DFT results

Ti5Co6Cu in Immm, -3% uniaxial strain along [001] / MACE-MPA-0 (machine-learned potential) / energy relative to the unstrained cell 4.911 meV/atom / uniaxial stress, positive in tension -4.045 GPa
ordered In0.5Ga0.5As in P3m1, +2.4% (10-10) biaxial strain / OFR2 / energy relative to the unstrained cell 10.62 meV/atom / mean in-plane stress, positive in tension 2.874 GPa
Ni5Co2SiGe3 in P3m1, +5.4% shear strain between [1-100] and [11-20] / MACE-MPA-0 (machine-learned potential) / energy relative to the unstrained cell 5.213 meV/atom / shear stress 2.540 GPa
Ni1 S6 Ti3 in R-3, +0.8% (0001) biaxial strain / PET-MAD-S 1.6 (machine-learned potential) / energy relative to the unstrained cell 1.192 meV/atom / mean in-plane stress, positive in tension 1.393 GPa
In2 O1 Y4 in P21/m, -2% (001) biaxial strain / MACE-MPA-0 (machine-learned potential) / energy relative to the unstrained cell 5.808 meV/atom / mean in-plane stress, positive in tension -1.791 GPa
orthorhombic LaInO3 in Pnma, +2.4% biaxial strain in the (001) plane, other dimensions held / PET-OMAD-S (machine-learned potential) / energy relative to the unstrained cell 14.63 meV/atom / mean in-plane stress, positive in tension 6.497 GPa
ScHf2VC4 in P2/m, -4.5% biaxial strain in the (010) plane / SevenNet-0 (machine-learned potential) / energy relative to the unstrained cell 65.51 meV/atom / mean in-plane stress, positive in tension -21.55 GPa
Ga6 O12 S1 Sr4 in I-43m, +2.25% (001) biaxial strain / PET-OMat-S (machine-learned potential) / energy relative to the unstrained cell 3.639 meV/atom / mean in-plane stress, positive in tension 1.485 GPa
Al5 As1 Ga1 P5 in P3m1, -2.4% (0001) biaxial strain / PET-OMAD-S (machine-learned potential) / energy relative to the unstrained cell 13.27 meV/atom / mean in-plane stress, positive in tension -4.376 GPa
hexagonal lithium antimonide, +1.2% (0001) biaxial strain / LDA / energy relative to the unstrained cell 1.656 meV/atom / mean in-plane stress, positive in tension 1.169 GPa
Sn3Ge2Si in P3m1, -1.5% biaxial strain in the (0001) plane / MACE-MPA-0 (machine-learned potential) / energy relative to the unstrained cell 3.166 meV/atom / mean in-plane stress, positive in tension -1.190 GPa
K2AgCl in Cmcm, +6.75% shear strain between [001] and [100] / LDA / energy relative to the unstrained cell 7.087 meV/atom / shear stress 1.110 GPa